DFT results

* CsMgFeS3 [Cmcm]: r²SCAN+rVV10 density 3.47 g/cm³, energy above competing phases 75 meV/atom, cohesive energy 4.01 eV/atom
* monoclinic CsAcI4 [P2/c, No. 13]: GGA-PBE density 3.91 g/cm³, energy above competing phases 30 meV/atom, cohesive energy 3.18 eV/atom